Simulation summary

Task: estimate the r2SCAN+rVV10 result for a free-standing (001) slab of tetragonal (P42/nmc) HfO₂ with 6 cation layers (Miller indices referred to a 3.6 × 3.6 × 5.2 Å cell, under +3% biaxial strain, clean surfaces) (remark: not checked against measurements; it may have no barrier to the lower form; only metastable).
Answer: mean cation Bader charge QB in cation layer 1 from the surface, averaged over the upper and lower faces 2.58 e, mean cation Bader charge QB in cation layer 2 from the surface, averaged over the upper and lower faces 2.64 e and mean cation Bader charge QB in cation layer 3 from the surface, averaged over the upper and lower faces 2.66 e

Task: estimate the r2SCAN+rVV10 result for a free-standing (110) film of 4 cation layers cut from rutile (P42/mnm) SnO2 (2×1 cell, with 1 × (O replaced by 2 Cl) on each face per 43 Å² cell) (remark: not checked against measurements).
Answer: mean cation Bader charge QB in cation layer 1 from the surface, averaged over the upper and lower faces 2.51 e and mean cation Bader charge QB in cation layer 2 from the surface, averaged over the upper and lower faces 2.60 e